DFT results

| Crystal | Case | Theory | Remark | Transition-state energy relative to the separated reactants [eV] | Inhibitor-induced shift in transition-state energy (inhibited minus uninhibited surface, each at its best site) [eV] |
|---|---|---|---|---|---|
| amorphous HfO2 with 6.7 OH per nm² | reaction O-H* + HfCp(NMe2)3 → O-Hf(C5H5)(NMe2)2* + HNMe2 (HfCp(NMe2)3 = (cyclopentadienyl)tris(dimethylamido)hafnium) at a full inhibitor layer of acetic acid (bound by AcOH + OH* → C2H3O2* + H2O; 6.7 per nm²), less one molecule per cell,, 1.19 nm² cell | rev-vdW-DF2//r2SCAN+rVV10 | not checked against measurements; a surface atom is drawn up, over an unknown barrier; from a constrained structure, not a true saddle; one patch of a glass that a learned potential made; the inhibitors move aside, over an unknown barrier; the top may be a constrained point on the way into the layer | 1.32 | 2.73 |